DFT results

When Ar segregated to the Σ3(110) twist grain boundary of bcc Mo (solute at the Mo site with the most free volume, 1 atom per 0.84 nm²) is calculated with DFT-r2SCAN (remark: this method missed its lab check), the E_seg relative to a substitutional site in bulk Mo (negative if bound) is 0.00 eV.